Crystal, System, Method, Remark, Result
clean InN(0001)-2×2 with In adatoms, "reaction NH2N(CH3)2(g) → NH2* + N(CH3)2* (dissociative adsorption; NH2 goes to the In rest atom and N(CH3)2 to the In adatom) at an adatom and the nearest rest atom (bare In and bare In), 1.30 nm² cell", HSE06-D3(BJ)//r2SCAN+rVV10, not checked against measurements; its electronic state is in doubt; the surface has already gained unpaired spins, E_ads of the unreacted molecule (negative = bound) -1.62 eV
fluorine-passivated α-Al2O3(0001) with 10.2 fluorine atoms per nm², "ligand transfer F* + Al(CH3)3 → CH3* + AlF(CH3)2, which hands CH3 to a top Al atom (originally bonded to 2 O and 2 F; already with 1 CH3 in place of as many F), 1.37 nm² supercell", HSE06-D3(BJ)//r2SCAN+rVV10, not checked against measurements; the starting surface has a lower form, "adsorption energy E_ads prior to reaction, with negative values for exothermic adsorption -1.39 eV"
low-cristobalite SiO2(101) carrying 4.9 single (Q³) SiOH groups per 100 Å², "reaction O-Si(SiCl3)Cl2* + H2O → O-SiCl2(OH)* + SiHCl3 (co-reactant's ligand exchange; following O-H* + Si2Cl6 → O-Si(SiCl3)Cl2* + HCl; the grafted Si is bonded to one O of the surface; SiCl3 = trichlorosilyl), cell area 1.63 nm²", rev-vdW-DF2//r2SCAN+rVV10, not checked against measurements, "binding energy of the reactant to the surface (negative if bound) -0.64 eV; reaction energy ΔE at the best site sampled, with reactants and products at infinite separation -1.10 eV"
β-phase Si3N4 (0001) surface functionalized with fluorine at 6.0 atoms/nm² and NH at 6.0 groups/nm², "etch step (*N)2(*NH)SiF + CF4(g) → (*N)2SiF2 + *NH(CF3) (CF4 breaking the Si-N back bond (to *NH)), cell area 1.50 nm²", rev-vdW-DF2//r2SCAN+rVV10, not checked against measurements, adsorption energy ΔE_ads of the unreacted species (more negative = more strongly bound) -0.20 eV; reaction energy from separated reactants to product 2.74 eV; energy of reaction from isolated reactants to product at the most favorable site sampled 2.45 eV
"Si(100)-(2×1), with one Cl on each dimer atom", "etch step (*O)2(*SiCl)SiCl + Cl(g) → (*O)2SiCl2 + *SiCl• (Cl• breaking the Si-Si dimer bond; O inserted in two of its back bonds), 1.18 nm² cell", HSE06-D3(BJ)//r2SCAN+rVV10 with a CCSD(T) cluster correction, not checked against measurements; without the halogen atom's spin-orbit coupling, "adsorption energy E_ads prior to reaction, with negative values for exothermic adsorption -0.17 eV"
hydroxylated wurtzite ZnO(0001) facet with bridging OH groups at a density of 5.6 per square nanometre, "reaction O-H* + SiCl4 → O-SiCl3* + HCl (first ligand exchange), cell area 1.08 nm²", HSE06-D3(BJ)//r2SCAN+rVV10, not checked against measurements; the polar slab has an unscreened field, "binding energy of the reactant to the surface (negative if bound) -2.02 eV; reaction energy ΔE at the best site sampled, with reactants and products at infinite separation -1.42 eV"
"Ge(100)-(2×1) with 0.5 ML OH and 0.5 ML H, one of each per dimer, every OH on the same side of the dimer row", "reaction O-H* + AlMe2(OiPr) → O-AlMe(OiPr)* + CH4 (first ligand exchange), 1.28 nm² supercell", RPBE//r2SCAN+rVV10, not checked against measurements, "E_ads of the unreacted molecule (negative = bound) -0.35 eV; E(separated products) − E(separated reactants) -1.19 eV; overall reaction energy at the best site found, separated reactants to separated products -1.72 eV; ΔE_rxn from the separated reactants to the adsorbed products, prior to desorption -1.02 eV; E_des (product) -0.16 eV"
unpassivated InAs(110) surface, "reaction H2O → OH* + H* (dissociative adsorption), 1.57 nm² supercell", HSE06-D3(BJ)//r2SCAN+rVV10, not checked against measurements, "E_ads of the unreacted molecule (negative = bound) -0.82 eV; reaction energy relative to the separated reactants 0.30 eV; reaction energy for the lowest-energy site found, from separated reactants to product -0.05 eV"